Calculated properties

tetragonal Mn2LiAsS (space group #129)
functional: r2SCAN meta-GGA
calculated band gap: 1.08 eV

phosphoric anhydride (space group I2<sub>1</sub>3)
functional: DD-r2SCANH
calculated band gap: 11.03 eV
measured: P2O5 (amorphous): optical gap 8.6 eV (UV absorption edge)

LiCr2O4 (space group P4122)
functional: r2SCAN+U
calculated band gap: 1.30 eV

Ba<sub>3</sub>SiTeS<sub>4</sub> (space group I4/mcm)
functional: HSEsol
calculated band gap: 2.81 eV

BaRa<sub>2</sub>Na<sub>3</sub>P<sub>3</sub> (space group P6<sub>3</sub>/mcm)
functional: HSE06 hybrid DFT
calculated band gap: 1.41 eV

In2TeS (space group Pm)
functional: r2SCAN+rVV10
calculated band gap: 0.89 eV

Ca3Lu2Hf3O12 (space group P1)
functional: r2SCAN meta-GGA
calculated band gap: 4.72 eV

PtSe (space group P4<sub>2</sub>/mmc)
functional: HSE06 hybrid DFT
calculated band gap: 0.93 eV

caesium hexafluoroantimonate (space group P6<sub>3</sub>/mmc)
functional: HSE06 hybrid DFT
calculated band gap: 8.14 eV

Zr<sub>2</sub>OSe<sub>3</sub> (space group R-3m)
functional: HSE06 hybrid DFT
calculated band gap: 0.87 eV

AcAlF6 (space group P4/nmm)
functional: HSE06 hybrid DFT
calculated band gap: 7.52 eV

Sr<sub>2</sub>SiP<sub>4</sub> (space group I-42d)
functional: GGA-PBEsol
calculated band gap: 0.72 eV

AlLaCaO<sub>4</sub> (space group I4mm)
functional: HSE06 hybrid DFT
calculated band gap: 4.58 eV

N<sub>2</sub>IO<sub>6</sub>Br (space group C2)
functional: HSE06 hybrid DFT
calculated band gap: 3.57 eV

Li5O3(O2)4 (space group Imm2)
functional: r2SCAN meta-GGA
calculated band gap: 0.00 eV

GaCuKF<sub>6</sub> (space group P-42<sub>1</sub>m)
functional: HSE06+D3
calculated band gap: 4.67 eV